DFT results

We ran BEEF-vdW on As5LaPY5 (Cm, No. 8) (remark: doubtful: it includes the strain energy of another functional's geometry) and found that its energy of mixing from LaY5As6 and LaY5P6 in the C2/m structure is 2.408 meV/atom.

When As3LaP3Y5 (Cm, No. 8) is calculated with WC (remark: doubtful: it includes the strain energy of another functional's geometry), the energy of mixing from LaY5As6 and LaY5P6 in the C2/m structure is 4.679 meV/atom.